Simulation summary

compound & symmetry & case & functional & remark & result \\
\hline
ordered Mo$_{0.5}$W$_{0.5}$Si$_{2}$ & P4/nmm, No. 129 & -1% biaxial strain in the (001) plane & SevenNet-l3i5 (machine-learned potential) & - & E(ε) − E(0) 4.043 meV per atom; average of the two in-plane principal stresses (tension taken as positive) -4.844 GPa \\
Fe$_{3}$NiO$_{6}$ & Cmmm, No. 65 & -3% uniaxial strain along [001] & PBEsol & doubtful & E(ε) − E(0) 6.899 meV per atom; axial stress under uniaxial loading (tensile positive) -8.346 GPa \\
Ti3Se5 & C2/c & +1.2% uniaxial strain along [010] & PET-OMat-S (machine-learned potential) & - & E(ε) − E(0) 0.867 meV per atom; axial stress under uniaxial loading (tensile positive) 1.141 GPa \\
B20 CrGe & P2$_{1}$3, No. 198 & +0.75% uniaxial strain along [111] & r2SCAN & doubtful & E(ε) − E(0) 0.404 meV per atom; axial stress under uniaxial loading (tensile positive) 1.419 GPa \\
RuMo$_{3}$CN & Imm2, No. 44 & -0.5% uniaxial strain along [100] & MACE-MPA-0 (machine-learned potential) & - & E(ε) − E(0) 0.285 meV per atom; axial stress under uniaxial loading (tensile positive) -1.450 GPa \\
Cd2AuZn3 & R-3m & +2% biaxial strain in the (0001) plane & SevenNet-l3i5 (machine-learned potential) & - & E(ε) − E(0) 1.987 meV per atom; average of the two in-plane principal stresses (tension taken as positive) 0.879 GPa \\
Al$_{3}$PtFe$_{2}$ & P4/mmm, No. 123 & +1% uniaxial strain along [100] & r2SCAN & doubtful: the k-mesh, or the interpolation on it, may be too coarse & E(ε) − E(0) -0.242 meV per atom; axial stress under uniaxial loading (tensile positive) -0.236 GPa \\
SrSb4O6Br2 & I4/mmm & -0.75% biaxial strain in the (001) plane & r2SCAN+D3(BJ) & - & E(ε) − E(0) 1.243 meV per atom; average of the two in-plane principal stresses (tension taken as positive) -1.504 GPa \\
Ni$_{2}$Zr$_{3}$HfGe$_{2}$Si$_{2}$ & Cm, No. 8 & -1.5% biaxial strain in the (010) plane & MACE-MPA-0 (machine-learned potential) & - & E(ε) − E(0) 6.159 meV per atom; average of the two in-plane principal stresses (tension taken as positive) -4.061 GPa \\
AuMgSb & F$\bar{4}$3m, No. 216 & +2% biaxial strain in the (001) plane & PET-OMAD-S (machine-learned potential) & - & E(ε) − E(0) 3.723 meV per atom; average of the two in-plane principal stresses (tension taken as positive) 1.321 GPa \\
PdSn4 & Ccce & +3% uniaxial strain along [100], other dimensions held & PET-MAD-S 1.6 (machine-learned potential) & - & E(ε) − E(0) 5.430 meV per atom; axial stress under uniaxial loading (tensile positive) 2.340 GPa \\
D019 Co$_{3}$W & P6$_{3}$/mmc, No. 194 & +0.8% biaxial strain in the (10-10) plane & EAM (force field) & - & E(ε) − E(0) -47.87 meV per atom; average of the two in-plane principal stresses (tension taken as positive) -7.851 GPa \\
TiTa$_{2}$SiC$_{4}$ & P3m1, No. 156 & +2% biaxial strain in the (10-10) plane, other dimensions held & MACE-MPA-0 (machine-learned potential) & - & E(ε) − E(0) 11.49 meV per atom; average of the two in-plane principal stresses (tension taken as positive) 6.860 GPa \\
ordered Sn$_{0.5}$Ge$_{0.5}$Se & C2/m, No. 12 & +2% uniaxial strain along [0001] & TM & - & E(ε) − E(0) 1.716 meV per atom; axial stress under uniaxial loading (tensile positive) 1.115 GPa \\
Ni$_{8}$N & Fm$\bar{3}$m, No. 225 & +1% uniaxial strain along [001] & MACE-MPA-0 (machine-learned potential) & - & E(ε) − E(0) 0.542 meV per atom; axial stress under uniaxial loading (tensile positive) 1.694 GPa \\
C$_{3}$Si & Pmma, No. 51 & +1.5% biaxial strain in the (001) plane & rSCAN & - & E(ε) − E(0) 5.995 meV per atom; average of the two in-plane principal stresses (tension taken as positive) 9.057 GPa \\
TiSnPtS6 & P3m1 & -0.8% biaxial strain in the (0001) plane & rev-vdW-DF2 & - & E(ε) − E(0) 1.447 meV per atom; average of the two in-plane principal stresses (tension taken as positive) -1.395 GPa \\
VMgBr$_{6}$ & R$\bar{3}$, No. 148 & +3% biaxial strain in the (0001) plane & MACE-MPA-0 (machine-learned potential) & - & E(ε) − E(0) 4.557 meV per atom; average of the two in-plane principal stresses (tension taken as positive) 0.812 GPa \\
AuYOS & Cmme, No. 67 & +2% biaxial strain in the (001) plane & PBEsol & - & E(ε) − E(0) 6.396 meV per atom; average of the two in-plane principal stresses (tension taken as positive) 2.955 GPa \\
ordered Ga$_{0.4}$Al$_{0.6}$P & Cm, No. 8 & +1.5% uniaxial strain along [100] & rSCAN & - & E(ε) − E(0) 2.202 meV per atom; axial stress under uniaxial loading (tensile positive) 2.355 GPa \\
Si & Pm-3m & +2.25% biaxial strain in the (001) plane & optB88-vdW & doubtful: the k-mesh, or the interpolation on it, may be too coarse & E(ε) − E(0) 11.38 meV per atom; average of the two in-plane principal stresses (tension taken as positive) 4.330 GPa \\
Zr$_{3}$Sr$_{4}$O$_{10}$ & I4/mmm, No. 139 & +2% uniaxial strain along [100] & rigid-ion Morse (force field) & - & E(ε) − E(0) 5.718 meV per atom; axial stress under uniaxial loading (tensile positive) 5.891 GPa \\
C10H24P2O4 & C2/m & -1% uniaxial strain along [001] & rVV10 & - & E(ε) − E(0) -0.045 meV per atom; axial stress under uniaxial loading (tensile positive) 0.063 GPa \\
hexagonal WSi2 & P6222 & +1.6% uniaxial strain along [1-100] & r2SCAN & - & E(ε) − E(0) 4.060 meV per atom; axial stress under uniaxial loading (tensile positive) 6.012 GPa \\
In$_{4}$Cu$_{4}$Se$_{7}$S & Imm2, No. 44 & -3.6% uniaxial strain along [010] & r2SCAN & - & E(ε) − E(0) 7.410 meV per atom; axial stress under uniaxial loading (tensile positive) -2.652 GPa \\
AlB2-type HfB2 & P6/mmm & +3% uniaxial strain along [1-100], other dimensions held & MACE-MPA-0 (machine-learned potential) & - & E(ε) − E(0) 14.83 meV per atom; axial stress under uniaxial loading (tensile positive) 15.63 GPa \\
CoPt3 & Pm-3m & +1% uniaxial strain along [001], other dimensions held & MEAM (force field) & - & E(ε) − E(0) 1.405 meV per atom; axial stress under uniaxial loading (tensile positive) 3.109 GPa \\
rutile TaO2 & P42/mnm & +2.25% uniaxial strain along [100], other dimensions held & PET-MAD-S 1.6 (machine-learned potential) & - & E(ε) − E(0) 5.655 meV per atom; axial stress under uniaxial loading (tensile positive) 6.841 GPa \\
GaAlZn$_{2}$Ag$_{2}$Se$_{6}$ & P1, No. 1 & -1.5% uniaxial strain along [010] & PBEsol & - & E(ε) − E(0) 1.027 meV per atom; axial stress under uniaxial loading (tensile positive) -0.922 GPa \\
Zn$_{4}$HgS$_{3}$Se$_{2}$ & Imm2, No. 44 & -2.4% biaxial strain in the (100) plane & Stillinger-Weber (force field) & - & E(ε) − E(0) 9.843 meV per atom; average of the two in-plane principal stresses (tension taken as positive) -3.033 GPa \\
In$_{3}$Al$_{4}$AsBi$_{6}$ & R3m, No. 160 & +0.8% uniaxial strain along [0001] & GAM & - & E(ε) − E(0) 0.380 meV per atom; axial stress under uniaxial loading (tensile positive) 0.421 GPa \\
N-Nb$_{2}$O$_{5}$ & - & +2% biaxial strain in the (001) plane & PBEsol & - & E(ε) − E(0) 13.58 meV per atom; average of the two in-plane principal stresses (tension taken as positive) 7.452 GPa; harmonic average of the effective mass of holes over crystal directions 7.779 m0 \\